Computed values

Crystal & Case & Theory & Remark & Valence band maximum below the vacuum level [eV] \\
\hline
MoSeTe & free-standing 2D crystal, +1.2% biaxial strain in its plane & LDA & doubtful & 5.81 \\